Calculated properties

Q: What does r2SCAN+rVV10 give for B₂PN [#8] (remark: doubtful: it includes the strain energy of another functional's geometry)?
A: The mixing energy relative to BN and BP in the P63mc structure is 548.0 meV per atom.